First-principles data

ZrTiC in R3m
functional: DFT-r2SCAN
ab-plane ρ × λ: 12.05 10⁻¹⁶ Ω m²
ρλ along the c-axis: 21.05 10⁻¹⁶ Ω m²